Q: What does PBE give for a (110) slab of V-Al compound VAl (P4/mmm) (15.1 Å thin film)?
A: The work function Φ is 4.3 eV.

Q: What does r2SCAN give for a (0001) slab of Lu-Al compound LuAl3 (P63/mmc) (4.6 Å thin film)?
A: The work function Φ is 3.6 eV.

Q: What does PBEsol give for the (10-10) surface of PdCrSb2 (P-3m1) (7.1 Å film)?
A: The work function Φ is 4.7 eV.

Q: What does PW91 give for a (110) slab of CsCl-type ruthenium monosilicide (Pm-3m) (4.2 Å thin film)?
A: The work function Φ is 4.7 eV.